Calculated properties

We ran HSE06 ΔSCF on r²SCAN geometries on an O atom (neighbours Zn at 1.91 Å (which has 4 O), Zn at 1.92 Å (4 O), Zn at 1.92 Å (4 O), Zn at 2.10 Å (4 O); 2.66 Å from the defect) at an O vacancy with one H 2.9 Å away (charge -1; as H on metal; the missing O was bonded to 4 Zn; the metals nearest to the vacant site are Zn at 1.5 Å, Zn at 1.6 Å, Zn at 1.8 Å, Zn at 2.3 Å and Zn at 3.2 Å) in indium zinc oxide (amorphous, 1 In per 2 Zn) (remark: not checked against measurements; a learned potential made the glass; it may ionize in a larger cell; metals trap two of the electrons, and in HSE06 such forms are almost never as stable as charge +1; without the cell's charged background, about 0.2 eV higher per unit of positive charge) and found that its oxygen 1s core-level binding energy minus its mean value in the film without defects is -0.35 eV. When an O atom (bonded to 1 Si at 1.61 Å and 2 Hf at 2.20 to 2.21 Å; 2.4 Å from the defect's centre; 0.1 Å into the amorphous SiO2 from the interface) at an O vacancy (charge 0; 0.7 Å into the monoclinic HfO2 from the interface) in a stack of monoclinic HfO2(001) on amorphous SiO2 is calculated with HSE06 ΔSCF (remark: atoms' shifts narrowly missed their lab check; one small model of the interface; includes this model's interface dipole), the ΔBE of O 1s (reference: mean line inside monoclinic HfO2, defect absent) is 0.94 eV. When a hydroxyl's O at interstitial H (charge -1; with two electrons trapped on metals) in amorphous multicomponent oxide with In, Ga and Zn cations in a mole ratio of 3:1:1 is calculated with HSE06 ΔSCF on r²SCAN geometries (remark: a learned potential made the glass; without the cell's charged background, about 0.2 eV higher per unit of positive charge; most sites may ionize in a larger cell; some sites aren't minima in HSE06; most sites include a lasting rearrangement of the glass; most sites are probably less stable than at charge +1), the mean O 1s core-level binding-energy shift over 33 sites (relative to the O mean in the defect-free film) is 1.09 eV, the O 1s BE shift vs. the defect-free film's O mean (lowest of 33 sites) is 0.16 eV, the highest of 33 site-resolved oxygen 1s binding-energy shifts, with the oxygen mean in the defect-free film taken as zero is 2.26 eV, the avg. ΔBE(O 1s) (9 sites bonded to 2 In, vs. mean O BE of the defect-free film) is 0.85 eV, the site-averaged oxygen 1s core-electron binding energy shift (ΔCEBE) for the 10 sites bonded to 2 indium and 1 zinc atoms, relative to the oxygen mean in the defect-free film is 0.88 eV and the site-averaged oxygen 1s core-electron binding energy shift (ΔCEBE) for the 4 sites bonded to 1 indium and 2 zinc atoms, relative to the oxygen mean in the defect-free film is 1.31 eV. We ran HSE06 ΔSCF on r²SCAN geometries on an O atom (neighbours Zn at 1.89 Å (which has 4 O), Ga at 1.95 Å (5 O), In at 2.14 Å (5 O); 2.35 Å from the defect) at interstitial H (charge -1; as H on metal; nearest metals Zn at 1.6 Å, In at 2.0 Å, Zn at 2.4 Å, Zn at 2.6 Å and Zn at 3.2 Å) in amorphous multicomponent oxide with In, Ga and Zn cations in a mole ratio of 5:1:6 (remark: not checked against measurements; a learned potential made the glass; usually not the lowest form at this charge; includes a lasting rearrangement of the glass; without the cell's charged background, about 0.2 eV higher per unit of positive charge) and found that its oxygen 1s core-level binding energy minus its mean value in the film without defects is -0.68 eV. When an O atom (bonded to C, and to 2 Zn of the surface) of intact adsorbed acetic acid on wurtzite ZnO(10-10) bearing 11.9 F per nm² after fluorination (at a coverage of 0.75/nm²) is calculated with PBEsol ΔSCF on r²SCAN+rVV10 geometries (remark: not checked against measurements; the surface is metastable, as it has a lower form), the O 1s core-level shift (CLS) from the line of O bound to C in gas-phase AcOH is 0.42 eV. We ran HSE06 ΔSCF on r²SCAN+rVV10 geometries on an O atom (bonded to C, and to Si of the surface) of intact adsorbed CO2 on Si0.5Ge0.5(100)-p(2×2) (clean, asymmetric-dimer model) (at a coverage of 0.82/nm²) (remark: not checked against measurements; one random arrangement of the alloy) and found that its O 1s core-level shift (CLS) from the line of O bound to C in gas-phase CO2 is -5.01 eV. We ran r²SCAN ΔSCF on an O atom (of a hydroxyl; neighbours Ga at 1.92 Å (which has 5 O), In at 2.10 Å (5 O); H at 0.971 Å; 0.97 Å from the defect) at interstitial H (charge +1; as a hydroxyl; nearest metals Ga at 2.4 Å, In at 2.6 Å, Ga at 3.1 Å, Ga at 3.2 Å and In at 3.2 Å) in indium gallium oxide (amorphous, 1 In per 2 Ga) (remark: a learned potential made the glass; includes a lasting rearrangement of the glass; without the cell's charged background, about 0.2 eV higher per unit of positive charge) and found that its oxygen 1s core-level binding energy minus its mean value in the film without defects is 1.56 eV. When an O atom (bonded to 2 Al at 1.77 to 1.87 Å and 1 In at 2.16 Å; 2.4 Å from the defect's centre; 0.6 Å into the amorphous Al2O3 from the interface) at an O vacancy (charge 0; 0.4 Å into the amorphous Al2O3 from the interface) in a stack of a-Al2O3/a-In3GaZn2O8 stack is calculated with HSE06 ΔSCF (remark: atoms' shifts narrowly missed their lab check; one small model of the interface), the O 1s XPS peak shift toward higher binding energy from the average position inside the amorphous Al2O3 before the defect is introduced is -0.04 eV. We ran r²SCAN ΔSCF on r²SCAN+rVV10 geometries on an O atom (bonded to H and C, and to Cu of the surface) of intact adsorbed tBuOH on bare Cu(111) (coverage 1.14 per nm²) (remark: not checked against measurements) and found that its core-level O 1s binding-energy shift (relative to O bonded to H and C in gaseous tBuOH, after adding the adsorbate-free surface's work function) is -0.73 eV, its initial-state part of the O 1s shift (relative to O bonded to H and C in gaseous tBuOH, after adding the adsorbate-free surface's work function) is 2.12 eV and its final-state (screening) part of the O 1s shift (relative to O bonded to H and C in gaseous tBuOH, after adding the adsorbate-free surface's work function) is -2.85 eV. When an O atom (bonded to 3 Hf at 1.96 to 2.17 Å; 3.1 Å from the defect's centre; 5.8 Å into the amorphous HfO2 from the other interface) at an O vacancy (charge +2; 3.7 Å into the amorphous HfO2 from the interface) in a stack of a-HfO2/a-InGaZn4O7 stack is calculated with HSE06 ΔSCF (remark: atoms' shifts narrowly missed their lab check; one small model of the interface; includes a wider rearrangement of the stack; atoms move off their sites; the defect has rebonded away from its first site), the change in the same atom's O 1s binding energy on introducing the defect is 0.58 eV. When a hydroxyl's O at interstitial H (charge +1) in gallium zinc oxide (amorphous, 1 Ga per 1 Zn) is calculated with HSE06 ΔSCF on r²SCAN geometries (remark: a learned potential made the glass; without the cell's charged background, about 0.2 eV higher per unit of positive charge; some sites include a lasting rearrangement of the glass), the avg. ΔBE(O 1s) (5 sites bonded to 3 Zn, vs. mean O BE of the defect-free film) is 1.64 eV. We ran HSE06 ΔSCF on r²SCAN geometries on an O atom (of a hydroxyl; neighbours Ga at 1.98 Å (which has 6 O), In at 2.23 Å (7 O); H at 0.964 Å; 0.96 Å from the defect) at interstitial H (charge -1; as a hydroxyl; nearest metals Ga at 2.6 Å, In at 2.7 Å, Ga at 2.8 Å, Ga at 3.1 Å and Ga at 3.2 Å) in amorphous In-Ga oxide (In:Ga = 1:5) (remark: a learned potential made the glass; metals trap two of the electrons, and in HSE06 such forms are almost never as stable as charge +1; includes a lasting rearrangement of the glass; without the cell's charged background, about 0.2 eV higher per unit of positive charge) and found that its oxygen 1s core-level binding energy minus its mean value in the film without defects is 0.65 eV.